DFT results

unpassivated θ-TaN(0001), Ta-terminated, ordered monolayer of the amine C4H11N (R-NH2 → RNH2*, R = butyl), 4.48 molecules per nm², 1 per cell / rev-vdW-DF2 / number of gauche torsions along the tails, N<sub>g</sub> 0 per cell / mean molecule–substrate bond count 1 per molecule / adsorbate nitrogen to surface tantalum bond length 2.32 angstrom
adsorbate-free RuAl(110), ordered monolayer of the phosphonic acid C11H25O3P (R-PO(OH)2 → RPO3H* + ½ H2, R = undecyl), 3.19 molecules per nm², 2 per cell / rev-vdW-DF2 (remark: r2SCAN+rVV10's magnetism here may be an artefact) / number of gauche torsions along the tails, N<sub>g</sub> 0 per cell / mean molecule–substrate bond count 3 per molecule / average O(molecule)–Al(surface) bond distance 1.95 angstrom / average O(molecule)–Ru(surface) bond distance 2.43 angstrom
bare Ni(111), ordered monolayer of the alcohol C4H10O (R-OH → RO* + ½ H2, R = butyl), 5.5 molecules per nm², 2 per cell / rev-vdW-DF2 / number of gauche torsions along the tails, N<sub>g</sub> 0 per cell / mean molecule–substrate bond count 3 per molecule / average O(molecule)–Ni(surface) bond distance 1.98 angstrom
Ge(111) surface whose outermost atoms are each bonded to one terminal H, ordered monolayer of the alkene C12H7F17 (Ge-H* + R-CH=CH2 → Ge-CH2CH2R*, R = 1H,1H,2H,2H-perfluorodecyl), 2.89 molecules per nm², 2 per cell / rev-vdW-DF2 / number of gauche torsions along the tails, N<sub>g</sub> 0 per cell / mean molecule–substrate bond count 1 per molecule / average C(molecule)–Ge(surface) bond distance 2.01 angstrom
bare CoSi2(111), ending in a Si-Co-Si trilayer, ordered monolayer of the phosphonic acid C8H19O3P (R-PO(OH)2 → RPO3H* + ½ H2, R = octyl), 4.1 molecules per nm², 2 per cell / rev-vdW-DF2 (remark: a packing that reacted further is lower, so the layer may not last; a proton has passed between the heads, so the equation gives their average form; includes a rearrangement of the surface) / number of gauche torsions along the tails, N<sub>g</sub> 0 per cell / mean molecule–substrate bond count 2 per molecule / average O(molecule)–Si(surface) bond distance 1.83 angstrom
bare Al(111) substrate, ordered monolayer of the phosphonic acid C6H6F9O3P (R-PO(OH)2 → RPO3H* + ½ H2, R = 1H,1H,2H,2H-perfluorohexyl), 2.42 molecules per nm², 1 per cell / rev-vdW-DF2 / number of gauche torsions along the tails, N<sub>g</sub> 0 per cell / mean molecule–substrate bond count 2 per molecule / average O(molecule)–Al(surface) bond distance 1.90 angstrom
adsorbate-free ZrN(100), ordered monolayer of the carboxylic acid C19H38O2 (R-COOH → RCOO* + ½ H2, R = octadecyl), 3.82 molecules per nm², 2 per cell / rev-vdW-DF2 / number of gauche torsions along the tails, N<sub>g</sub> 0 per cell / mean molecule–substrate bond count 2 per molecule / average O(molecule)–Zr(surface) bond distance 2.21 angstrom
adsorbate-free NiAl(110), ordered monolayer of the alkyne C10H18 (R-C≡CH → RCC* + ½ H2, R = octyl), 3.46 molecules per nm², 2 per cell / rev-vdW-DF2 / number of gauche torsions along the tails, N<sub>g</sub> 0 per cell / mean molecule–substrate bond count 5 per molecule / average C(molecule)–Ni(surface) bond distance 2.02 angstrom / average C(molecule)–Al(surface) bond distance 2.17 angstrom
bare rutile SnO2(110), ordered monolayer of the thiol C10H5F17S (R-SH → RS* + H*, R = 1H,1H,2H,2H-perfluorodecyl, H* on a surface anion), 2.33 molecules per nm², 1 per cell / rev-vdW-DF2 (remark: sensitive to the slab's thickness) / number of gauche torsions along the tails, N<sub>g</sub> 0 per cell / mean molecule–substrate bond count 1 per molecule / adsorbate sulfur to surface tin bond length 2.50 angstrom
bare Rh(111) substrate, ordered monolayer of the sulfonic acid C8H18O3S (R-SO3H → RSO3* + ½ H2, R = octyl), 4.6 molecules per nm², 2 per cell / rev-vdW-DF2 / number of gauche torsions along the tails, N<sub>g</sub> 0 per cell / mean molecule–substrate bond count 2.5 per molecule / average O(molecule)–Rh(surface) bond distance 2.18 angstrom
adsorbate-free GaN(10-10), ordered monolayer of the carboxylic acid C12H22O2 (R-COOH → RCOO* + H*, R = undec-10-enyl, H* on a surface anion), 3.04 molecules per nm², 1 per cell / rev-vdW-DF2 / number of gauche torsions along the tails, N<sub>g</sub> 0 per cell / mean molecule–substrate bond count 2 per molecule / average O(molecule)–Ga(surface) bond distance 1.99 angstrom
clean wz-ZnO(10-10) surface, ordered monolayer of the sulfonic acid C4H10O3S (R-SO3H → RSO3* + H*, R = butyl, H* on a surface anion), 3.98 molecules per nm², 2 per cell / rev-vdW-DF2 / number of gauche torsions along the tails, N<sub>g</sub> 0 per cell / mean molecule–substrate bond count 2 per molecule / average O(molecule)–Zn(surface) bond distance 2.09 angstrom
pristine (010) surface of β-Ga<sub>2</sub>O<sub>3</sub>, ordered monolayer of the phosphonic acid C18H39O3P (R-PO(OH)2 → RPO3H* + H*, R = octadecyl, H* on a surface anion), 1.46 molecules per nm², 1 per cell / rev-vdW-DF2 (remark: protons moved, so the layer isn't quite the equation's product) / number of gauche torsions along the tails, N<sub>g</sub> 0 per cell / mean molecule–substrate bond count 2 per molecule / average O(molecule)–Ga(surface) bond distance 1.85 angstrom
bare Pt(111) substrate, ordered monolayer of the phosphonic acid C4H11O3P (R-PO(OH)2 → RPO3* + H2, R = butyl), 4.28 molecules per nm², 2 per cell / rev-vdW-DF2 / number of gauche torsions along the tails, N<sub>g</sub> 0 per cell / mean molecule–substrate bond count 3 per molecule / average O(molecule)–Pt(surface) bond distance 2.07 angstrom
bare W(110) substrate, ordered monolayer of the thiol C11H25NS (R-SH → RS* + ½ H2, R = 11-aminoundecyl), 4.04 molecules per nm², 2 per cell / rev-vdW-DF2 / number of gauche torsions along the tails, N<sub>g</sub> 0 per cell / mean molecule–substrate bond count 3.5 per molecule / average S(molecule)–W(surface) bond distance 2.61 angstrom
bare Au(111) substrate, ordered monolayer of the carboxylic acid C12H22O2 (R-COOH → RCOO* + ½ H2, R = undec-10-enyl), 5.49 molecules per nm², 2 per cell / rev-vdW-DF2 (remark: without the herringbone reconstruction) / number of gauche torsions along the tails, N<sub>g</sub> 0 per cell / mean molecule–substrate bond count 2 per molecule / average O(molecule)–Au(surface) bond distance 2.23 angstrom
clean β-Mo<sub>2</sub>N-structure W<sub>2</sub>N(001), tetragonal phase, ordered monolayer of the amine C8H19N (R-NH2 → RNH2*, R = octyl), 3.64 molecules per nm², 2 per cell / rev-vdW-DF2 / number of gauche torsions along the tails, N<sub>g</sub> 0 per cell / mean molecule–substrate bond count 1 per molecule / average N(molecule)–W(surface) bond distance 2.27 angstrom
bare rutile TiO<sub>2</sub>(110), ordered monolayer of the carboxylic acid C7H5F9O2 (R-COOH → RCOO* + H*, R = 1H,1H,2H,2H-perfluorohexyl, H* on a surface anion), 2.61 molecules per nm², 1 per cell / rev-vdW-DF2 (remark: sensitive to the slab's thickness) / number of gauche torsions along the tails, N<sub>g</sub> 0 per cell / mean molecule–substrate bond count 2 per molecule / average O(molecule)–Ti(surface) bond distance 2.07 angstrom
bare Nb(110) substrate, ordered monolayer of the phosphonic acid C18H39O3P (R-PO(OH)2 → RPO3H* + ½ H2, R = octadecyl), 3.72 molecules per nm², 2 per cell / rev-vdW-DF2 / number of gauche torsions along the tails, N<sub>g</sub> 0 per cell / mean molecule–substrate bond count 3 per molecule / average O(molecule)–Nb(surface) bond distance 2.26 angstrom
bare Ag(111), ordered monolayer of the sulfonic acid C18H38O3S (R-SO3H → RSO3* + ½ H2, R = octadecyl), 4.63 molecules per nm², 1 per cell / rev-vdW-DF2 / number of gauche torsions along the tails, N<sub>g</sub> 0 per cell / mean molecule–substrate bond count 3 per molecule / average O(molecule)–Ag(surface) bond distance 2.32 angstrom
bare Ti(0001) substrate, ordered monolayer of the carboxylic acid C5H10O2 (R-COOH → RCOO* + ½ H2, R = butyl), 4.49 molecules per nm², 1 per cell / rev-vdW-DF2 (remark: r2SCAN+rVV10's magnetism here may be an artefact; a carboxylate has bent over, and binds through its carbon too; without spin, though the layer may be magnetic) / number of gauche torsions along the tails, N<sub>g</sub> 0 per cell / mean molecule–substrate bond count 9 per molecule / average O(molecule)–Ti(surface) bond distance 2.12 angstrom / average C(molecule)–Ti(surface) bond distance 2.39 angstrom
bare Cu(110), ordered monolayer of the amine C10H6F17N (R-NH2 → RNH2*, R = 1H,1H,2H,2H-perfluorodecyl), 3.72 molecules per nm², 2 per cell / rev-vdW-DF2 / number of gauche torsions along the tails, N<sub>g</sub> 1 per cell / mean molecule–substrate bond count 1 per molecule / average N(molecule)–Cu(surface) bond distance 2.10 angstrom
bare Ta(110) substrate, ordered monolayer of the carboxylic acid C12H24O3 (R-COOH → RCOO* + ½ H2, R = 11-hydroxyundecyl), 4.35 molecules per nm², 1 per cell / rev-vdW-DF2 (remark: a carboxylate has bent over, and binds through its carbon too) / number of gauche torsions along the tails, N<sub>g</sub> 0 per cell / mean molecule–substrate bond count 9 per molecule / average O(molecule)–Ta(surface) bond distance 2.32 angstrom / average C(molecule)–Ta(surface) bond distance 2.50 angstrom
Al<sub>2</sub>O<sub>3</sub>(1-102) (α phase, clean surface), ordered monolayer of the amine C18H39N (R-NH2 → RNH2*, R = octadecyl), 4.11 molecules per nm², 1 per cell / rev-vdW-DF2 / number of gauche torsions along the tails, N<sub>g</sub> 0 per cell / mean molecule–substrate bond count 1 per molecule / adsorbate nitrogen to surface aluminum bond length 2.02 angstrom